When rhombohedral SrCu6HgIn6O14 in R-3 is calculated with PBEsol, the density is 6.57 g/cm³ and the energy above competing phases is 44 meV/atom. We ran r²SCAN+rVV10 on orthorhombic zirconium tantalum carbide (ZrTa2C3) in Immm and found that its density is 11.66 g/cm³, its energy above competing phases is 10 meV/atom, its cohesive energy is 8.44 eV/atom and its states at Fermi level is 0.27 per eV per atom. When KMgAs in P4/nmm is calculated with optB86b-vdW, the density is 2.89 g/cm³ and the energy above competing phases is -118 meV/atom. When Sc3Ge6SbTe12 in P-1 is calculated with r²SCAN+rVV10, the density is 5.79 g/cm³. We ran r2SCAN on hexagonal aluminum tungsten nitride (Al2W3N6) in P6_3/mcm and found that its density is 10.71 g/cm³, its energy above competing phases is -36 meV/atom and its cohesive energy is 6.41 eV/atom. We ran r2SCAN on ZrTa2O7 in Pnna and found that its density is 7.63 g/cm³, its energy above competing phases is 38 meV/atom and its cohesive energy is 7.40 eV/atom. When trigonal Ti2Nb2InSnB6 in P3m1 is calculated with r2SCAN, the density is 6.79 g/cm³, the energy above competing phases is 79 meV/atom, the cohesive energy is 6.18 eV/atom and the states at Fermi level is 0.25 per eV per atom. When olivine-type Mg2SiS4 is calculated with r²SCAN+rVV10, the density is 2.46 g/cm³, the energy above competing phases is -46 meV/atom and the cohesive energy is 4.30 eV/atom. We ran r2SCAN on tetragonal NaSr2(O2)3 in P4_2/mnm and found that its density is 3.68 g/cm³, its energy above competing phases is 95 meV/atom, its cohesive energy is 4.00 eV/atom and its states at Fermi level is 0.31 per eV per atom. We ran r²SCAN+U on orthorhombic Bi14Mg3Ni5As2O48 in Cmmm and found that its density is 7.93 g/cm³, its energy above competing phases is 57 meV/atom and its states at Fermi level is 0.01 per eV per atom. When monoclinic BiSiAsO5 in P2_1 is calculated with r2SCAN, the density is 4.86 g/cm³, the energy above competing phases is 71 meV/atom and the cohesive energy is 4.90 eV/atom. We ran r2SCAN on tetragonal tin niobium oxide (Sn2Nb2O7) in I-42d and found that its density is 5.90 g/cm³, its energy above competing phases is 137 meV/atom and its cohesive energy is 5.80 eV/atom.